Simulation summary

CaMg6VO8 (P4/mmm); hybrid DFT (HSE06); calculated E<sub>LUMO</sub> − E<sub>HOMO</sub> 2.337 eV; highest spin moment of any atom 2.399 μB
In<sub>8</sub>P<sub>3</sub>As<sub>5</sub> (R3m), V<sub>In</sub><sup>0</sup> (site 3 of 8), 48 atoms per supercell; hybrid DFT (HSE06) (remark: doubtful: the moment doesn't fit the electron count, so bands are partly filled on this k-mesh); calculated E<sub>LUMO</sub> − E<sub>HOMO</sub> 0.000 eV; net spin magnetisation per cell 2.5 μB; highest spin moment of any atom 0.462 μB
In2GaBAs4 (Pmm2); DFT (r2SCAN); calculated E<sub>LUMO</sub> − E<sub>HOMO</sub> 0.155 eV
ordered PbS<sub>0.25</sub>Se<sub>0.25</sub>Te<sub>0.5</sub> (R-3m), P<sub>Se</sub>, on 1 of 4 sublattice sites; DFT (LDA); calculated E<sub>LUMO</sub> − E<sub>HOMO</sub> 0.000 eV
In5AlAs2Sb4 (Pm), Sn substituting for In (site 1 of 5), 1 in 10; hybrid DFT (HSE06); calculated E<sub>LUMO</sub> − E<sub>HOMO</sub> 0.000 eV
c-Hf<sub>3</sub>N<sub>4</sub>, Mn<sub>Hf</sub>, substituted fraction x = 1/12; PBEsol+SOC (remark: doubtful: the moment doesn't fit the electron count, so bands are partly filled on this k-mesh); calculated E<sub>LUMO</sub> − E<sub>HOMO</sub> 0.000 eV
In<sub>5</sub>Ga<sub>2</sub>AsSb<sub>6</sub> (Cm), Sn<sub>Sb</sub> (site 4 of 6), 16.7% Sn doping; DFT (LDA); calculated E<sub>LUMO</sub> − E<sub>HOMO</sub> 0.000 eV
Mg<sub>3</sub>CdTe<sub>4</sub> (P-4m2), Sb<sub>Te</sub> (next to 2 Cd and 2 Mg), substituted fraction x = 1/16; hybrid DFT (HSE06); calculated E<sub>LUMO</sub> − E<sub>HOMO</sub> 0.000 eV
stannite Cu<sub>2</sub>CdGeSe<sub>4</sub>, Rh<sub>Cd</sub>, substituted fraction x = 1/5; SCAN+rVV10 (remark: doubtful: the moment doesn't fit the electron count, so bands are partly filled on this k-mesh); calculated E<sub>LUMO</sub> − E<sub>HOMO</sub> 0.000 eV
C40 WSi<sub>2</sub>, Y<sub>W</sub>, substituted fraction x = 1/9; DFT-PBEsol; calculated E<sub>LUMO</sub> − E<sub>HOMO</sub> 0.000 eV
KMg4Sb3 (P4/mmm), neutral Sb vacancy (8-fold site), 32-atom cell; hybrid DFT (HSE06); calculated E<sub>LUMO</sub> − E<sub>HOMO</sub> 0.000 eV
InSbGeTe<sub>4</sub>, Ni<sub>In</sub> in a sheet, substituted fraction x = 1/4; DFT-PBEsol; calculated E<sub>LUMO</sub> − E<sub>HOMO</sub> 0.000 eV
Ga<sub>2</sub>SeS (R-3m), Ga<sub>S</sub><sup>0</sup>, 32 atoms per supercell; DFT (r2SCAN) (remark: doubtful: the moment doesn't fit the electron count, so bands are partly filled on this k-mesh); calculated E<sub>LUMO</sub> − E<sub>HOMO</sub> 0.000 eV
Cu<sub>3</sub>PSe<sub>4</sub> (I-42m), Sb<sub>P</sub>, substituted fraction x = 1/5; r2SCAN+D3(BJ); calculated E<sub>LUMO</sub> − E<sub>HOMO</sub> 0.105 eV
anti-ReO3 Cu<sub>3</sub>N, S<sub>N</sub>, substituted fraction x = 1/8; WC; calculated E<sub>LUMO</sub> − E<sub>HOMO</sub> 0.000 eV
MoSTe (P3m1), Se substituting for S (site 1 of 3), 1 in 12; MS-B86bl; calculated E<sub>LUMO</sub> − E<sub>HOMO</sub> 0.000 eV
SrPb<sub>2</sub>Ti<sub>3</sub>O<sub>9</sub> (Pm), V<sub>O</sub><sup>0</sup> (site 6 of 9), 30 atoms per supercell; evGW0@r2SCAN; calculated E<sub>LUMO</sub> − E<sub>HOMO</sub> 2.300 eV
Gd2V2O7 (P-1), neutral Gd vacancy (site 2 of 2), 44-atom cell; r2SCAN0 (remark: not the ground state); calculated E<sub>LUMO</sub> − E<sub>HOMO</sub> 2.659 eV; net spin magnetisation per cell 54 μB; highest spin moment of any atom 6.949 μB
Zn<sub>2</sub>STe (P3m1), V<sub>Te</sub><sup>0</sup> (site 2 of 4), 48 atoms per supercell; DFT-PBEsol; calculated E<sub>LUMO</sub> − E<sub>HOMO</sub> 0.148 eV
Mg<sub>4</sub>Si<sub>4</sub>SeO<sub>11</sub> (P1), middle dopant pair; DFT (r2SCAN); calculated E<sub>LUMO</sub> − E<sub>HOMO</sub> 3.256 eV
In<sub>8</sub>N<sub>3</sub>As<sub>5</sub> (Pmm2); PBE0; calculated E<sub>LUMO</sub> − E<sub>HOMO</sub> 0.000 eV
CsVS<sub>2</sub>O<sub>8</sub> (P-3), Vac<sub>O</sub><sup>0</sup> (4-fold site), 36 atoms per supercell; hybrid DFT (HSE06); calculated E<sub>LUMO</sub> − E<sub>HOMO</sub> 3.198 eV; net spin magnetisation per cell 6 μB; highest spin moment of any atom 1.647 μB
Hf<sub>2</sub>VSnS<sub>8</sub> (P2/m); DFT (r2SCAN); calculated E<sub>LUMO</sub> − E<sub>HOMO</sub> 0.075 eV
Pb<sub>3</sub>SnSe<sub>4</sub> (Cmmm); DFT (r2SCAN); calculated E<sub>LUMO</sub> − E<sub>HOMO</sub> 0.151 eV